Computed values

formula & symmetry & case & method & surface energy [J/m²] \\
\hline
BeSc$_2$S$_4$(210) & Fd$\bar{3}$m & - & DFT-r2SCAN & 0.74 \\
TaW$_2$Si$_5$(104) & P4/mmm & - & DFT-r2SCAN & 1.87 \\
KBa$_2$SiO$_4$F(110) & I4/mcm & - & DFT-r2SCAN & 0.71 \\
NbVB2 & Amm2 & (111) surface & DFT-r2SCAN & 3.22 \\